Calculations on Al2Ga2PAs3 in F-43m with GFN1-xTB (tight binding) yield a Vickers hardness HV from an empirical formula of 4.772 GPa, a speed of sound (longitudinal, polycrystalline) of 5.047 km/s, a transverse acoustic velocity vT in polycrystalline form of 2.762 km/s and a Debye temperature derived from elastic moduli of 324.8 K.